Calculations on hafnium carbodiimide (Pbcn) with r²SCAN yield a number of electrons in occupied 5d states per Hf atom of 1.9, an occupied Hf 5d band center relative to the valence band maximum of -4.37 eV, a number of electrons in occupied 2p states per C atom of 1.9, an occupied C 2p band center relative to the valence band maximum of -4.69 eV, a number of electrons in occupied 2p states per N atom of 3.9 and an occupied N 2p band center relative to the valence band maximum of -3.49 eV.
With r²SCAN, we obtain for CaAgGa2Al (I-4m2) a number of electrons in occupied 3p states per Al atom of 2.3 and an occupied Al 3p band center relative to the Fermi level of -3.39 eV.
With r²SCAN, we obtain for nickel gallium antimonide (Ni7GaSb2) (I4/mmm) a number of electrons in occupied 3d states per Ni atom of 8.9, an occupied Ni 3d band center relative to the Fermi level of -1.79 eV, a number of electrons in occupied 4s states per Ga atom of 1.3, an occupied Ga 4s band center relative to the Fermi level of -7.68 eV, a number of electrons in occupied 4p states per Ga atom of 2.6 and an occupied Ga 4p band center relative to the Fermi level of -4.17 eV.
With r2SCAN+rVV10, we obtain for ordered Na1.5Li0.5ThTe3 (C2/m) a number of electrons in occupied 6d states per Th atom of 2.4, a number of electrons in occupied 5f states per Th atom of 0.6, an occupied Th 5f band center relative to the valence band maximum of -0.73 eV, a number of electrons in occupied 5s states per Te atom of 1.7, an occupied Te 5s band center relative to the valence band maximum of -9.73 eV and a number of electrons in occupied 5p states per Te atom of 4.7.